TASK predicts that RuCo2VTa2 (space group #12) has an electronic density of states near the Fermi level (within about 0.2 eV) of 0.965 states/eV per atom.

DFT (LDA) predicts that ScGe2GaSe5 (space group P3m1) has an electronic density of states near the Fermi level (within about 0.2 eV) of 0.316 states/eV per atom.

revTPSS gives AlB3P2As2 (space group #156) ((0001) in-plane biaxial strain of -2%) an electronic density of states near the Fermi level (within about 0.2 eV) of 0.222 states/eV per atom.

DFT (PBEsol) predicts that Zn4TaTi (space group #123) has an electronic density of states near the Fermi level (within about 0.2 eV) of 0.463 states/eV per atom, a G_Hill of 71.22 GPa, a Young's modulus E in the Hill approximation of 181.2 GPa, an elastic stiffness constant C11 of 218.0 GPa, an elastic stiffness constant C12 of 89.10 GPa and an elastic stiffness constant C13 of 102.3 GPa.

rev-vdW-DF2 predicts that Co2CaAs2 (space group #164) has an electronic density of states near the Fermi level (within about 0.2 eV) of 0.818 states/eV per atom.

DFT (r2SCAN) predicts that NbGeAs (space group #129) has an electronic density of states near the Fermi level (within about 0.2 eV) of 0.278 states/eV per atom, a polarization-averaged intraband plasma energy of 2.597 eV, a basal-plane Drude plasma energy ħω_p of 2.590 eV, a c-axis Drude plasma frequency of 2.612 eV, a direction-averaged resistivity scaling figure of merit (ρ0λ) of 29.38 10⁻¹⁶ Ω m² and a ρλ perpendicular to the c-axis of 27.50 10⁻¹⁶ Ω m².

DFT (r2SCAN) gives RuWMo4 (space group #123) (constrained to the Ta4WRu lattice) an electronic density of states near the Fermi level (within about 0.2 eV) of 0.975 states/eV per atom, a polarization-averaged intraband plasma energy of 4.540 eV, a basal-plane Drude plasma energy ħω_p of 4.856 eV, a c-axis Drude plasma frequency of 3.831 eV, a direction-averaged resistivity scaling figure of merit (ρ0λ) of 10.50 10⁻¹⁶ Ω m² and a ρλ perpendicular to the c-axis of 8.799 10⁻¹⁶ Ω m².

HISS gives ZrTaFe2 (space group P4/mmm) an electronic density of states near the Fermi level (within about 0.2 eV) of 0.510 states/eV per atom and a largest single-site spin moment (m_max) of 3.118 μB.

DFT (r2SCAN) gives PtIrSi2 (space group #31) an electronic density of states near the Fermi level (within about 0.2 eV) of 0.122 states/eV per atom.

vdW-DF-cx predicts that PtWZr6 (space group #139) (-2.4% [110] uniaxial strain) has an electronic density of states near the Fermi level (within about 0.2 eV) of 1.130 states/eV per atom.

HSE12 predicts that TiHfZn4 (space group F-43m) has an electronic density of states near the Fermi level (within about 0.2 eV) of 0.245 states/eV per atom, an electron spin polarization in an energy window around EF of -5.83 % and a largest single-site spin moment (m_max) of 1.683 μB.

MS2 predicts that AlNiRuTi (space group #216) (constrained to the TiRuRhAl lattice) has an electronic density of states near the Fermi level (within about 0.2 eV) of 0.410 states/eV per atom, a mean carrier speed at the Fermi energy of 3.504 10⁵ m/s, an electron spin polarization in an energy window around EF of 61.63 % and a largest single-site spin moment (m_max) of 0.659 μB.